First-principles data

## InGaZnO$_4$ in the amorphous phase, O atom (bonded to 3 In and 1 Zn; 2.37 Å from the defect) at interstitial H (charge -1; as H on metal; nearest metals Zn at 1.8 Å, In at 1.8 Å, In at 2.6 Å, In at 3.2 Å and Ga at 3.3 Å)
HSE06 on r2SCAN geometries results
remark: such values missed their lab check; a learned potential made the glass; usually not the lowest form at this charge; includes a lasting rearrangement of the glass
C_Q(¹⁷O): -3.37 MHz

## Mo(NH$_3$)(CO) on β-Mo$_2$N(001) with both Mo and N atoms in the terminating layer
optB88-vdW//rev-vdW-DF2 results
remark: the same calculation in rev-vdW-DF2 missed its lab check
formation energy relative to Mo(s), CH$_4$(g), H$_2$O(g), NH$_3$(g) and H$_2$(g): 1.04 eV

## single Se atom on a freestanding h-BN monolayer with one B vacancy, at the TS for diffusion through the layer
r2SCAN+rVV10 results
total magnetic moment μ$_{tot}$ (spin contribution): 1 μB

## beta-Si3N4 in P63/m, interstitial H next to interstitial O, net spin 1 μB at charge -2 and 0 μB at charge -3, in a metastable form at charge -2
DFT (r2SCAN) results
remark: one charge is never the lowest (negative U); the pair isn't bound at some charges; such values missed their lab check
lattice relaxation energy in charge state -2, starting from the relaxed structure of charge state -3: 0.97 eV
dimensionless Huang–Rhys coupling constant S for the defect relaxing in charge state -2 from its charge -3 geometry: 15
effective phonon energy at charge -2, -2/-3 configuration coordinate: 56 meV
lattice relaxation energy in charge state -3, starting from the relaxed structure of charge state -2: 1.64 eV
dimensionless Huang–Rhys coupling constant S for the defect relaxing in charge state -3 from its charge -2 geometry: 21
effective phonon energy at charge -3, -2/-3 configuration coordinate: 75 meV